compound	space group	system	functional	workfunction [eV]
GaNiLa	P2₁/c	(20-1) surface plane, without spin polarization	DFT-r2SCAN	2.92